formula, symmetry, method, result
Rb2HfTeO6, Fm-3m, mBJ, mBJ-calculated energy gap E_g 3.42 eV
GaAs doped to 10^18.85 cm⁻³ with beryllium and grown at 900 °C with the anion chemical potential a fraction 0.54 of the way from the anion-poor to the anion-rich limit, -, VASP (PBEsol with hybrid band edges), common logarithm of the number of holes per cubic centimeter 18.85; acceptor energy level 0.0202 eV; base-10 logarithm of the compensating charge per cubic centimeter 15.69; thermodynamic supersaturation -0.647 eV